Simulation summary

- half-Heusler NbCoSb: r²SCAN+rVV10 volume per atom 17.4 Å3/atom
- Mg₂ZnS₃ (100) surface in Cmc2₁, No. 36: r2SCAN meta-GGA specific surface energy 0.56 J m-2
- ordered Mg₀.₂₅Hg₀.₂₅Zn₀.₅Se in I-42m, No. 121: r²SCAN+rVV10 crystallographic density Dx 5.62 g/cm³, energy relative to competing phases 29 meV/atom, cohesive energy 2.91 eV/atom
- Y₅HfN₄ in C2/m, No. 12: r²SCAN, for its lowest face surface energy 0.81 J m-2, electron work function 2.40 eV
- BaZn₃Sn in I4mm, No. 107: r2SCAN meta-GGA volume per atom 23.7 Å3/atom
- LaTeCl in Pnma, No. 62: r²SCAN+rVV10 computed E_gap 1.18 eV
- CaTi₄N₆ in Cmcm, No. 63, neutral N vacancy: r2SCAN meta-GGA vacancy-induced Δμ_tot 0.00 μ_B
- NaHoHf₂O₆ in Imm2, No. 44: HSE06 hybrid DFT (remark: 4f moments left out) total magnetic moment per atom 0.00 μB per atom
- TiSeI in P2₁/m, No. 11: r²SCAN+rVV10 formation enthalpy -1.17 eV/atom
- Zr2InN in P63/mmc, (10-10) surface: r2SCAN meta-GGA work function Φ 3.68 eV
- Gd₂Ni₃Si (11-22) surface in P6₃/mmc, No. 194: r2SCAN meta-GGA work function Φ 3.35 eV
- CuB₂O₄ in I-42d, No. 122, neutral O vacancy, in the oxygen-rich limit: r2SCAN meta-GGA E_form 3.82 eV